First-principles data

ordered Ta0.5Nb0.5Co3 (P4/mmm), titanium on the tantalum site, 1 in 4 by DFT (PBEsol) => lattice parameter along the a axis 5.059 angstrom, cell parameter along the c axis 3.578 angstrom, average bond length at the dopant site (12 nearest neighbors) 2.512 angstrom, change in cell volume per atom -0.649 %
Bi2Te3-type In2Te3 (R-3m), sheet, 1 layer by PBE+D3(BJ) => formation energy -0.15 eV atom⁻¹